Computed values

Crystal & Space group & Case & Method & Remark & Result \\
\hline
gallium arsenide & - & $\mathrm{Au_{Ga}}$ defect, net spin 2 μB at charge 0 and 1 μB at charge -1 & r2SCAN & the spin is unsure & configuration coordinate displacement ΔQ for the 0/-1 transition 2.29 amu^½ Å; largest atomic displacement between the 0 and -1 charge states 0.08 Å \\
IGZO & P2/m & ($\mathrm{Sn_{Ga}}$–$\mathrm{v_{In}}$) defect complex, with its cations ordered, on the In site with 6 O neighbours at a mean 2.19 Å, net spin 2 μB at charge +2 and 1 μB at charge +1 & HISS & the same atoms are lower as another defect & configuration coordinate displacement ΔQ for the +2/+1 transition 3.15 amu^½ Å; largest atomic displacement between the +2 and +1 charge states 0.21 Å \\
alpha-quartz silica & - & ($\mathrm{F_{O}}$–$\mathrm{Hf_{Si}}$) defect complex, net spin 1 μB at charge 0 and 0 μB at charge -1, in a metastable form at charge -1 & HSE06 & it has rearranged away from the named sites; one charge is never the lowest (negative U) & configuration coordinate displacement ΔQ for the 0/-1 transition 4.55 amu^½ Å; largest atomic displacement between the 0 and -1 charge states 0.69 Å \\
wurtzite GaN & P63mc & vacancy of Ga next to interstitial F, net spin 1 μB at charge -1 and 0 μB at charge -2 & DD-r2SCAN & - & configuration coordinate displacement ΔQ for the -1/-2 transition 2.04 amu^½ Å; largest atomic displacement between the -1 and -2 charge states 0.25 Å \\
diamond (carbon) & - & $\mathrm{W_{C}}$ defect, net spin 2 μB at charge 0 and 1 μB at charge -1 & HISS & - & configuration coordinate displacement ΔQ for the 0/-1 transition 0.18 amu^½ Å; largest atomic displacement between the 0 and -1 charge states 0.01 Å \\
aluminum nitride & - & ($\mathrm{Ga_{Al}}$–$\mathrm{v_{N}}$) defect complex, net spin 1 μB at charge 0 and 0 μB at charge -1, in a metastable form at charge 0 & r2SCAN & - & configuration coordinate displacement ΔQ for the 0/-1 transition 1.53 amu^½ Å; largest atomic displacement between the 0 and -1 charge states 0.12 Å \\
alpha-Al2O3 & R-3c & Zr on Al's site, net spin 0 μB at charge +1 and 1 μB at charge 0 & HSE06 & - & configuration coordinate displacement ΔQ for the +1/0 transition 1.12 amu^½ Å; largest atomic displacement between the +1 and 0 charge states 0.09 Å \\
h-boron nitride & P6$_3$/mmc & $\mathrm{C_{B}}$ defect, net spin 1 μB at charge 0 and 0 μB at charge -1 & r2SCAN & - & configuration coordinate displacement ΔQ for the 0/-1 transition 1.81 amu^½ Å; largest atomic displacement between the 0 and -1 charge states 0.36 Å \\